Simulation summary

| formula | system | theory | remark | ideal coercive field from the steepest point of the switching energy profile, forward [MV/cm] | ideal coercive field from the steepest point of the switching energy profile, backward [MV/cm] |
|---|---|---|---|---|---|
| Pca2₁ HfO2 with 6.25% Gd on cation sites, compensated by vacancies on 1.56% of O sites | zero external stress, single Hf30Gd2O63 SQS cell, concerted ferroelectric switching via tetragonal geometry | DFT (PBEsol) | the same calculation in r2SCAN+rVV10 missed its lab check; the tetragonal structure is distorted; real films switch at far lower fields | 15.6 | 11.4 |
| wurtzite GaN with Mg on 16.7% of the cation sites and Nb on 8.33% of the cation sites | stress-free, one quasi-random Ga36Mg8Nb4N48 cell, uniform polarization reversal through the layered hexagonal structure | r2SCAN meta-GGA | the same calculation in r2SCAN+rVV10 missed its lab check; real films switch at far lower fields | 32.8 | 30.9 |
| polar orthorhombic (Pca21) ZrO2 with 12.5% Ge on the cation sites, the dopants clustered on neighbouring sites | Zr28Ge4O64 simulation cell under stress-free conditions, homogeneous 180° switching with the roles of the ferroelectric and spacer layers reversed | DFT (PBEsol) | the same calculation in r2SCAN+rVV10 missed its lab check; real films switch at far lower fields | 5.9 | 3.3 |
| La-substituted wurtzite Al0.67Sc0.33N (8.33% cation-site substitution) | (0001) film, +2% biaxial strain, Al28Sc16La4N48 SQS cell, homogeneous polarization switching via the h-BN-like structure | DFT (PBEsol) | the same calculation in r2SCAN+rVV10 missed its lab check; real films switch at far lower fields | 16.2 | 16.7 |